Simulation summary

crystal; symmetry; case; functional; remark; result
Re2MoSe4Te2; P3m1; -; DFT-HSE06; doubtful: it includes the strain energy of another functional's geometry; formation energy from the elements -0.2 eV/atom
Pt5CrP; P4/mmm; spins ferromagnetic; DFT-r2SCAN; -; atomic volume 15 Å3/atom
BeCdHgS3; P3m1; -; M06-2X; -; calculated electronic band gap 4.3 eV
C6H2Br2N2O; P212121; -; rVV10; doubtful; direction-averaged hole mass mh (harmonic mean) 6.322 m0
Mg2Hg4SSe5; P3m1; -2% biaxial strain in the (0001) plane; ωB97X; -; calculated lowest direct bandgap 4.481 eV
NiAs-type SnIr; -; -0.75% biaxial strain in the (11-20) plane; DFT-HSE06; -; calculated electronic band gap 0.0 eV
Ni3IrTi4; R-3m; -; DFT (LDA); doubtful: it includes the strain energy of another functional's geometry; formation energy from the elements -0.5 eV/atom
Zn2SnAs3; Cm; Cm order; DFT-PBEsol; -; atomic volume 24 Å3/atom
Al8SiCN4S2; Amm2; -4.5% uniaxial strain along [100], other dimensions held; DFT-r2SCAN; -; calculated electronic band gap 0.0 eV
U3O8; Cmmm; +2.25% biaxial strain in the (010) plane; CHGNet 0.3.0 (machine-learned potential); -; "elastic strain energy 12.98 meV atom⁻¹; mean in-plane stress σ∥ (positive = tensile) 6.333 GPa"
GeWS2Se2; C2/m; -; rVV10; -; DOS near EF (about ±0.2 eV) 0.423 states/eV per atom
Ag2SrS2; I4/mmm; -; DFT-PBEsol; -; formation energy from the elements -0.8 eV/atom